DFT results

Calculations on Sb-121 Mossbauer data on ordered Cs₀.₅Rb₀.₅ZnSb (No. 164) with r²SCAN+rVV10 yield a Sb IS vs. InSb of 1.23 mm/s, an antimony nuclear quadrupole coupling e²Qq of 5.31 mm/s, a principal EFG component Vzz at the Sb site of -12.1 ×10²¹ V/m² and a ηQ(Sb) of 0.00.
With r²SCAN shifted to the HSE06 gap, we obtain for Ba2H2BrCl (P4mm) a n(0) of 1.86, a clamped-ion dielectric permittivity ε(∞) of 3.47, a refractive index n (λ = 589 nm) of 1.90, a static electronic birefringence of 0.007, a refractive-index anisotropy at 589 nm of 0.006 and a constringence of 30.
Calculations on Ti₄CAs₂N (No. 164) with r²SCAN yield an electronic density of states at the Fermi level N(EF) of 0.50 per eV per atom.
With r²SCAN, we obtain for Cu₄Au₃Al₄ (No. 139) (remark: metallic, and in good metals electrons carry most of the heat) a Pugh ratio (K/G) of 3.71, a longitudinal wave speed cL of 4.41 km s⁻¹, a shear-wave speed cs of 1.96 km s⁻¹, a mean sound speed of 2.22 km s⁻¹, a θ_Debye of 273 K and a minimum phonon thermal conductivity of 0.79 W m⁻¹ K⁻¹.
With r²SCAN, we obtain for ScPd₆Sn (No. 123) (remark: metallic, and in good metals electrons carry most of the heat) a Pugh ratio (K/G) of 2.60, a longitudinal wave speed cL of 4.87 km s⁻¹, a shear-wave speed cs of 2.46 km s⁻¹, a mean sound speed of 2.75 km s⁻¹, a θ_Debye of 326 K and a minimum phonon thermal conductivity of 0.86 W m⁻¹ K⁻¹.
Calculations on CaNi₂SiP (No. 107) with r²SCAN yield a Drude plasma energy ħΩ_p of 4.43 eV, a root-mean-square Fermi velocity of 4.30 ×10⁵ m/s, a resistivity–mean free path product (ρλ) of 11.8 ×10⁻¹⁶ Ω m², a minimum unscreened plasma frequency of 4.18 eV, a maximum plasma frequency of 4.87 eV and a resistivity scaling figure of merit ρλ for the best axis of 10.4 ×10⁻¹⁶ Ω m².
Calculations on DyHoMgS₄ (No. 74) with HSE (remark: 4f levels left out) yield a calculated bandgap of 2.73 eV.
Calculations on ZrAgGaAl (No. 47) with r²SCAN yield a 4p orbital population per Ga atom (occupied states) of 2.3, a band center ε_4p − EF of occupied Ga states of -3.10 eV, a 3p orbital population per Al atom (occupied states) of 2.1 and a band center ε_3p − EF of occupied Al states of -3.28 eV.
With HSE, we obtain for Rb2CuAs (Cmcm) a calculated bandgap of 1.80 eV.
Calculations on Sr7Al10 (R-3m) with r²SCAN yield a mean Bader charge on strontium atoms of 1.21 e and a mean Bader charge on aluminum atoms of -0.85 e.
With r²SCAN, we obtain for BaRh2In2 (C2/m) an interband contribution to ε2 at 0.5 eV of 64, an interband contribution to ε2 at 0.75 eV of 52, an interband contribution to ε2 at 1 eV of 41, an interband contribution to ε2 at 1.25 eV of 31, an interband contribution to ε2 at 1.5 eV of 24 and an interband contribution to ε2 at 2 eV of 18.
Calculations on Rb₂LiSbS₄ (No. 70) with r²SCAN+rVV10 yield a principal EFG component Vzz at the S site of 19.0 ×10²¹ V/m², a ηQ(S) of 0.03, a magnitude of the S quadrupole coupling constant of 31.8 MHz and a highest NQR transition frequency for S of 15.9 MHz.